Calculated properties

the reaction Ru(acac)2(CO)2(g) + 5 H2(g) → Ru(s) + 6 CO(g) + 6 CH4(g), acac: acetylacetonate / ωB97M-V with measured sublimation enthalpies (remark: this method missed its lab check) / reaction enthalpy at 298 K: -0.53 eV
Al₂O₃ glass, one Ne atom, diffusion bottleneck of a single cell, in an Al6O6 ring, centered 0.68 Å from the closest atom of the guest-free glass, closest contact d(Ne–O) = 2.17 Å / r2SCAN+rVV10 (remark: not checked against measurements; a learned potential made the glass; bonds of the glass change) / overall permeation barrier along the optimal minimum-energy path (MEP) through the glass, referenced to the isolated gas species: 3.44 eV / diffusion barrier (highest point on the lowest-barrier path through the glass, relative to the lowest-energy site): 3.29 eV / change in the permeation barrier due to zero-point motion: 0.04 eV
FeSi-type PdAl, cell and coordinates from the r²SCAN meta-GGA / LAK + Boltzmann transport with a constant mean free path (remark: not checked against measurements) / transverse Lorentz-force magnetoresistance Δρ/ρ (mean over three axes, B × MFP = 100 T nm): 1.7 % / transverse Lorentz-force magnetoresistance Δρ/ρ (mean over three axes, B × MFP = 1000 T nm): 63 % / longitudinal orbital magnetoresistance Δρ/ρ at Bℓ = 100 T nm, averaged over three axes: 0.62 % / longitudinal orbital magnetoresistance Δρ/ρ at Bℓ = 1000 T nm, averaged over three axes: 15 %
one Al atom on a substrate-free 1T-PtSe₂ single layer with an isolated Se vacancy in the upper atomic plane of Se / HSE06+rVV10 on r2SCAN+rVV10 geometries (remark: the same calculation in r2SCAN+rVV10 missed its lab check; may not be converged) / binding strength at the deepest site, measured from the isolated atom (positive if bound): 4.91 eV / energy at the top of the pass-through barrier, relative to the atom far from the sheet: -2.09 eV / ΔE at the most stable site, relative to an adatom on the defect-free sheet: -3.09 eV / ΔETS for passing through the sheet (ref. adatom on pristine sheet): -0.26 eV
clean Si₀.₅Ge₀.₅(001)-(2×1), coherently strained to the Si lattice constant (−2.0%), reaction SiH4(g) → SiH3* + H* (dissociative adsorption; SiH3 goes to the Si atom and H to the Ge atom) at the two atoms of one dimer (bare Si and bare Ge), 2.36 nm² surface cell / HSE06-D3(BJ)//r2SCAN+rVV10 (remark: r2SCAN+rVV10 missed its lab check on barriers; one random arrangement of the alloy) / ΔE‡ (from the adsorbed state): 0.57 eV / apparent barrier referenced to separated reactants: 0.10 eV / energy barrier of the reverse step: 2.05 eV / overall activation energy, largest rise from any state to a later one: 0.57 eV
V_Se in free-standing single-layer SnSe, puckered structure / rev-vdW-DF2 (remark: not checked against measurements) / uncharged defect formation energy with solid selenium as the reservoir: 1.87 eV / E^f(q = 0) at the Sn-rich limit: 1.19 eV / E^f(q = 0) at the Se-rich limit: 1.87 eV
Al(N(CH₃)₂)2(acac)* → Al(N(CH₃)₂)(acac)* + N(CH₃)₂* on the Al/Ni-terminated NiAl(110) surface, acac: acetylacetonate / harmonic transition-state theory on r2SCAN+rVV10//rev-vdW-DF2 (remark: the same calculation in rev-vdW-DF2 missed its lab check on barriers) / lg(k_fwd/s⁻¹) at 200 °C: 10.7 / lg(k_fwd/s⁻¹) at 300 °C: 11.1 / lg(k_fwd/s⁻¹) at 400 °C: 11.4 / log10 of the reverse reaction rate per site in s⁻¹ at unit coverages and 300 °C: 9.0 / log10 γ at 300 °C, γ = reaction probability per gas-surface collision: 0.0
the aqueous oxidation of the Si-C bond of SiF3-CH3 (a cluster model of a low-k organosilicate) by peracetic acid, 3 further explicit waters, etchant at 1 mol/L, multistep oxidation / r2SCAN-D4/SMD//B3LYP-D4 (remark: this method missed its lab check; the change with temperature is unreliable) / log10 k (Eyring, per bond, k in s⁻¹, 80 °C, 1 M etchant): -0.1
F⁻ formation via the gas-phase ion-pair process VF + e → F⁻ + V⁺ + e / ωB97M-V//ωB97X-D3(BJ) (remark: not checked against measurements) / thermodynamic energy threshold E_thr at 0 K: 8.84 eV
the aqueous conversion of [Hf(C2O4)(OH)3(H2O)]⁻ (distorted octahedral, singlet, ligand bound by 2 carboxyl O) to [Hf(C2O4)(OH)3(H2O)2]⁻ (pentagonal bipyramidal, singlet, ligand bound by 2 carboxyl O), balanced by liquid water; ligand, in any protonation state: oxalate / LC-ωPBE-D3(BJ)/SMD//B3LYP-D4 with no outer waters (remark: not checked against measurements) / standard Gibbs energy change (ΔG°, 25 °C): 28.3 kJ/mol
polar orthorhombic Hf₀.₅Zr₀.₅O₂ (space group 29) with cation-site Er at 6.25% and compensating O vacancies on 1.56% of the O sublattice, fully relaxed, single Hf₁₅Zr₁₅Er₂O₆₃ SQS / PBEsol / direction-averaged clamped-strain static permittivity: 24.1 / static dielectric constant along the long a axis at fixed strain: 21.0 / static dielectric constant along b at fixed strain: 25.9 / εc at fixed strain (static, polar axis): 25.4
calcium and tungsten co-doped tetragonal-phase Hf₀.₅Zr₀.₅O₂ (P42/nmc), at 6.25% and 6.25% of cation sites, respectively, fully relaxed, single Hf₁₄Zr₁₄Ca₂W₂O₆₄ SQS / r2SCAN+rVV10 (remark: not checked against measurements; the tetragonal cell is distorted, and is tetragonal only on average) / shortest cell edge in the pseudocubic setting: 5.080 angstrom / median of the three pseudocubic lattice parameters: 5.088 angstrom / pseudocubic long-axis length: 5.231 angstrom
the gas-phase dissociation Nb(NtBu)Cl3 → NbCl3 + NtBu / r2SCAN-D4//ωB97X-D3(BJ) (remark: not checked against measurements) / D_0: 5.57 eV
pristine Ru(0001) compared to a-HfO₂ with a surface OH density of 6.7 per nm², initial uptake of dichlorobis(cyclopentadienyl)hafnium after the inhibitor (dimethylamino)trimethylsilane (100 Pa; a full layer wherever it stays), precursor pressure at the surface 10 Pa / transition-state theory on r2SCAN+rVV10 (no better than guessing on published processes) (remark: this method missed its lab check on sticking probabilities; first steps on ideal surfaces, not a film's selectivity; one patch of a glass that a learned potential made; this approach missed its lab check on selectivity; uptake on HfO2 is rough; uptake on Ru(0001) may be too high) / base-10 logarithm of the uptake rate on Ru(0001) relative to HfO₂ at 150 °C: 23.8 / base-10 logarithm of the uptake rate on Ru(0001) relative to HfO₂ at 250 °C: 19.0
complex of Ta(SiH₃)I₄ with SiH₃I resulting from gas-phase silyl group transfer between TaI₅ and Si₂H₆, calculated as a singlet / PBE0-D3(BJ)//ωB97X-D3(BJ) (remark: not checked against measurements) / enthalpy change from the free reactants at 298 K: 2.0 kJ/mol
scandium trialuminide (Al₃Sc) (Pm3̄m, cubic), shear displacement of 1/2[110] across the (001) slip plane, glide plane in the 2.04 Å interlayer gap / LDA on r2SCAN geometries (remark: not checked against measurements) / unstable stacking fault energy γ_usf with relaxation only normal to the slip plane: 1129 mJ/m² / γ-surface energy at the full slip vector, atoms relaxed only perpendicular to the slip plane: 372 mJ/m²
monoclinic hafnium oxide (P2₁/c, monoclinic), N(O)–N(O) center, charge +2, spin 1, on the O site with 3 Hf at a mean 2.08 Å and the O site with 3 Hf at a mean 2.08 Å, about C1 symmetry, nucleus: Hf with 5 O at 2.01 to 2.16 Å and 2 N at 2.22 to 2.35 Å, 2.22 Å from the atom with the most spin / HSE06 (remark: the isotropic part lacks core polarization) / smallest-magnitude principal value of the ¹⁷⁷Hf hyperfine tensor: -6.12 MHz / intermediate-magnitude principal value of the ¹⁷⁷Hf hyperfine tensor: -20.0 MHz / ¹⁷⁷Hf HFC principal value Aii (greatest in magnitude): -21.0 MHz
CH3O adsorbed on Si-terminated ZrSi2(021) (axes c < a < b) / RPBE//rev-vdW-DF2 (remark: the same calculation in rev-vdW-DF2 missed its lab check) / ΔEf (vs. CH₄(g), H₂O(g), H₂(g)): 0.24 eV
wurtzite-structure GaN with 12.5% of its cation sites occupied by B, fully relaxed, single Ga₄₂B₆N₄₈ SQS / r2SCAN+rVV10 / average AIM (Bader) charge of Ga: 1.66 e / average AIM (Bader) charge of B: 2.19 e / average AIM (Bader) charge of N: -1.73 e
otherwise hydrogen-terminated Si(001)-2×1 surface, reaction Ga(C2H5)2* → GaH(C2H5)* + C2H4(g) (β-hydride elimination; the group's β H atom goes to the Ga atom that bore the alkyl) at the two atoms of one dimer (Si-Ga(C2H5)2 and Si-H), 2.36 nm² supercell / r2SCAN+rVV10 / post-reaction bond distance R(H-Ga) of the newly formed bond: 1.56 angstrom
alpha-quartz silica, C(Si)–V(O) center, charge -1, spin 1/2, about C1 symmetry, nucleus: Si with 4 O at 1.60 to 1.64 Å, 2.78 Å from the atom with the most spin / DD-PBE0 on HSE06 geometries / spin density integrated over the atom's Voronoi cell: 0.014 electrons
bare a-InGaZnO₄, surface In atom (bonded to 4 O, and to F of the adsorbate; 1.2 Å below the adsorbate-free surface's top heavy atom) beside reacted ClF3 (split into ClF2 (on In and O) and F (on Zn)), coverage = 0.86/nm2 / r2SCAN+rVV10 (remark: one small patch, and a learned potential made the glass; other products may be lower) / shortest In–O bond length: 1.96 angstrom / largest bond length d(In–O): 2.34 angstrom / r(In_surf–F_ads): 2.16 angstrom
F₂ on fluorinated β-phase Ga₂O₃(010) with terminal and bridging F densities of 2.9 and 8.7 nm⁻², coverage 0.73 per nm², reacted: split into F (on O) and F (on Ga), 1 F-F bond opened / r2SCAN+rVV10 (remark: not checked against measurements; the surface is metastable, as it has a lower form; other products may be lower) / reactive chemisorption energy, gas-phase reference (negative = exothermic): -1.56 eV
amorphous In-Ga-Zn oxide (In:Ga:Zn = 2:1:3), O atom (bonded to 1 In, 1 Ga and 1 Zn at 1.87 to 2.22 Å), defect-free, quenched sample 2 / LAK on r2SCAN geometries (remark: such values missed their lab check; a learned potential made the glass) / ¹⁷O C_Q: 4.05 MHz
amorphous AlF3, reaction Al* + 3 F* + 2 HI(g) → Al vacancy + AlFI2(g) + 2 HF(g) at a top Al atom (originally bonded to 5 F), 1.39 nm² cell / r2SCAN+rVV10 (remark: this method missed its lab check on which materials etch; one site of one small amorphous model) / overall ΔE per removed atom: 5.03 eV
gas-phase dissociation AcOtBu⁺ → CH3C(O)OC(CH3)2⁺ + CH3, parent molecule: tert-butyl acetate / ωB97M-V//ωB97X-D3(BJ) (remark: not checked against measurements) / ΔE_diss(0 K): 0.43 eV
conversion of adsorbed Al(C₂H₅)₂ and adsorbed TaCl₅ into adsorbed Al(C₂H₅)₂Cl and adsorbed TaCl₄ on Al-terminated Al₃Ta(110) / harmonic transition-state theory on rev-vdW-DF2 (remark: this method missed its lab check on barriers) / log₁₀(k1/s⁻¹), forward step, per site with θ = 1 for each adsorbed reactant, T = 200 °C: 11.2 / log₁₀(k1/s⁻¹), forward step, per site with θ = 1 for each adsorbed reactant, T = 300 °C: 11.2 / log₁₀(k1/s⁻¹), forward step, per site with θ = 1 for each adsorbed reactant, T = 400 °C: 11.2
reaction Mo((CH3)3CN)(N(CH3)2)* → Mo((CH3)3CN)* + N(CH3)2* on Si-terminated hexagonal MoSi2(10-11) / harmonic transition-state theory on r2SCAN+rVV10//rev-vdW-DF2 (remark: the same calculation in rev-vdW-DF2 missed its lab check on barriers; the surface itself rearranges; no saddle, and the path may rise further) / lg(k_fwd/s⁻¹) at 200 °C: 3.7 / lg(k_fwd/s⁻¹) at 300 °C: 5.6 / lg(k_fwd/s⁻¹) at 400 °C: 6.9 / log10 of the reverse reaction rate per site in s⁻¹ at unit coverages and 300 °C: 0.3
hydrogen interstitial (H_i) in amorphous In-Ga oxide with In:Ga = 1:1, 180-atom cell, configuration 1 / r²SCAN (remark: a learned potential made the glass; not checked against measurements; the RPA puts such levels lower in energy) / position of the (+1/-1) defect level below the bottom of the conduction band (energetically most favourable site for each charge, hydride centres only at -1): -1.14 eV / energy of the conduction band minimum relative to the (+1/-1) transition level, between each charge state's most favourable site: -0.90 eV
an isolated pair of neutral C and Os atoms, lowest electronic state found, classical scattering by the repulsive part of the potential, by centre-of-mass energy / scalar-relativistic MP2 (remark: not checked against measurements) / diffusion cross section at 100 eV: 2.53 Å²
wurtzite GaN (P63mc), As on Ga's site, charge +1, spin 1/2, about C3v symmetry, nucleus: N with 4 Ga at 1.93 to 1.95 Å, 3.05 Å from the atom with the most spin, mean of 3 alike / r2SCAN on HSE06 geometries (remark: this charge is never the stable one; in a test radical the isotropic part was over 25% off the all-electron value) / a_iso(¹⁴N): 5.91 MHz / b(¹⁴N) in A∥ = a + 2b: 0.64 MHz
gallium arsenide (GaAs), As(Ga) center, charge +1, spin 1/2, about Td symmetry, nucleus: Ga with 4 As at 2.45 to 2.46 Å, 4.63 Å from the atom with the most spin, mean of 12 alike / PBEsol on HSE06 geometries (remark: the isotropic part lacks core polarization) / A_iso(⁶⁹Ga): -0.10 MHz / b(⁶⁹Ga) (axial hf term, A∥ = a + 2b): -0.09 MHz